Compound & Symmetry & Theory & Remark & Pugh's ratio B/G & Longitudinal speed of sound [km s⁻¹] & v$_t$ [km s⁻¹] & Average elastic wave velocity v$_m$ [km s⁻¹] & θ$_D$ [K] & Theoretical minimum κ$_L$ [W/m·K] \\
\hline
CHfZr & C2/m & r²SCAN & metallic, and in good metals electrons carry most of the heat & 2.84 & 4.64 & 2.27 & 2.55 & 296 & 0.77 \\